With r2SCAN+rVV10, we obtain for NaB3O5 [Pna21] a net magnetization of 0.00 Bohr magnetons per atom.
With r2SCAN+rVV10, against HSE06's band edges, we obtain for N on the O site in OSe3Te [P1, No. 1] an ionization energy of the deepest defect level, measured from the nearer band edge of 0.18 eV, an E_A − E_V of 0.18 eV, a defect capture barrier E_b (classical) of 0.61 eV and an acceptor PL peak energy of 1.13 eV.
Calculations on a (001)-oriented surface of MgNa2Nb4O8 [P2/m, No. 10] with r2SCAN yield a specific surface energy of 1.07 J/m2.
With r2SCAN, we obtain for AcHf2NbN4 [R-3m] a shear elastic modulus of 143 GPa and a Young's modulus (Y) of 352 GPa.
With r2SCAN, we obtain for a (21-34)-oriented surface of ErLa3O6 [R-3, No. 148] a specific surface energy of 1.00 J/m2.
With r2SCAN+rVV10, we obtain for As2Ca3Cd2Se2 [R-3m, No. 166] a bulk modulus B_0 of 55 GPa.
With r2SCAN, we obtain for a (103)-oriented surface of anti-ThCr2Si2-type BiLa2O2 an adsorption energy of intact H2 (r²SCAN) of -0.08 eV.
With r2SCAN+rVV10, we obtain for As2Hg2InSe6 [P-42c, No. 112] a net magnetization of 0.00 Bohr magnetons per atom.
Calculations on Ni2ZnGaGe2 [R3m] with r2SCAN yield a ρ of 7.46 g/cm3, an E_coh of 3.77 eV per atom and a density of states at the Fermi level of 0.359 per eV per atom.
Calculations on MnPd15Se32 [P1, No. 1] with r2SCAN+rVV10 yield a shear elastic modulus of 22 GPa and a Young's modulus (Y) of 57 GPa.
With r2SCAN, we obtain for a neutral missing Se atom in AsFr3Se3W [Pnma, No. 62] a change in net magnetic moment per vacancy of 0.00 μB.
Calculations on MgTe2 [Pnnm] with HSEsol yield a net magnetization of 0.00 Bohr magnetons per atom.
With r2SCAN, we obtain for Fe6OsRe4Ta2 [R-3m, No. 166] a site magnetic moment (max.) of 2.42 μB, a spontaneous magnetization of 0.00 T, a Fermi-level spin polarization magnitude of 0.00 % and a lowest energy among non-FM spin configurations, referenced to FM of -29 meV per magnetic atom.
Calculations on Zr2Ge3 [Pmmn] with r2SCAN yield an average volume per atom of 18.5 Å^3/atom.
Calculations on a (312)-oriented surface of BaNd4Os5Si15 [I4, No. 79] with r2SCAN yield a specific surface energy of 1.43 J/m2.
With r2SCAN, we obtain for Al5As2Cs2Ru12Zr9 [P-4m2, No. 115] a net magnetization of 0.00 Bohr magnetons per atom.
With r2SCAN+rVV10, we obtain for the (001) surface of CsTcO4 [Pbcn] (remark: perhaps lowered by a distortion) a specific surface energy of 0.17 J/m2.
With PBEsol+U+V (U and V by linear response), we obtain for Ac2AlO6V [I4/mmm, No. 139] (element: V) a maximum atomic moment m_max within PBEsol+U+V of 1.51 μB.
Calculations on BiInSn3 [P2_1/m, No. 11] with r2SCAN+rVV10 yield a computed band gap of 0.00 eV.
With RPBE, we obtain for a (20-1)-oriented surface of As2W [C2/m, No. 12] a H adsorption energy (RPBE) of -0.08 eV, an E_ads of OH (RPBE) of 0.31 eV and an E_ads(H) − E_ads(OH) (RPBE) of -0.39 eV.
With r2SCAN+rVV10, we obtain for BaLa2O4 [P6_3mc, No. 186] a formation energy per atom of -3.38 eV per atom.
Calculations on Cu6P12SSi6Sn4 [I-43m, No. 217] with r2SCAN+rVV10 yield a net magnetization of 0.00 Bohr magnetons per atom.
With r2SCAN+rVV10, we obtain for La2SiTe3Th [P2_12_12_1, No. 19] a bulk modulus B_0 of 65 GPa.
Calculations on AlBaKTe3 [Pnma, No. 62] with HSE06 yield a computed minimum direct band gap of 1.84 eV and a computed band gap with SOC of 1.72 eV.